Q: What does SevenNet-l3i5 (machine-learned potential) give for Pb2SbNbO6 [Pmm2]?
A: The cell volume per atom is 17 Å^3/atom.

Q: What does Tersoff (force field) give for ordered Ge0.75Si0.25 [P3m1] ((0001) biaxial strain, ε = +2.4%)?
A: The cell volume per atom is 23 Å^3/atom.